OH/H-terminated Si(100)-(2×1) (one of each per dimer, all OH on the same side of the dimer row), band of the O-H stretch of OH bonded to Si (one mode per cell) at the reacting site before the step O-H* + SiMe3(NMe2) → O-SiMe3* + HNMe2, 1.2 nm² cell by DFT-PBEsol (remark: not checked against measurements) => integrated IR absorption intensity per cell, polarised along the surface normal 17 km/mol
low-cristobalite SiO2(101) (single-silanol coverage: 4.9 nm⁻²), band of the Si-O stretch of OH bonded to Hf and Si (mixed with the motion of the slab's own bonds; one mode per cell) at the reacting site before the step Hf-O-H* + SiH3(NiPr2) → Hf-O-SiH3* + HNiPr2 (earlier: HfCl4 binds at O-H and loses Cl as HCl, then H2O replaces the grafted group's Cl with OH, releasing HCl (three times)), 1.6 nm² cell by rev-vdW-DF2 (remark: not checked against measurements) => integrated IR absorption intensity per cell, polarised along the surface normal 25 km/mol
(0001) surface of β-Si3N4 bearing 6.0 NH2 and 6.0 NH per square nanometer, band of the scissor of CH2 bonded to two C (one mode per cell) at the reacting site after the step N-H* + Si(nPr)Cl3 → N-Si(nPr)Cl2* + HCl, 1.5 nm² cell by DFT-PBEsol (remark: not checked against measurements; the product may have lower forms; rough, from few k-points) => I_IR per cell (in-plane, x + y) 6.9 km/mol